DFT results

Compound & Symmetry & Theory & Atomic volume [A^3/atom] \\
\hline
Tb2AgSi3 & Fmmm & r2SCAN & 19.9 \\
HfTeSe$_4$ & P2/m, #10 & vdW-DF-cx & 26.0 \\
Ba2PrGaS5 & Ima2 & r2SCAN & 25.7 \\
Hf$_3$Ba$_4$O$_{10}$ & I4/mmm, #139 & r2SCAN & 15.4 \\
ScTe$_3$ & Cmcm, #63 & r2SCAN+rVV10 & 28.0 \\
BaZnOTe & Cmcm & r2SCAN & 23.7 \\
Mg4In & I4/m & r2SCAN & 22.5 \\
Al$_2$C & P6$_3$/mmc, #194 & r2SCAN & 13.1 \\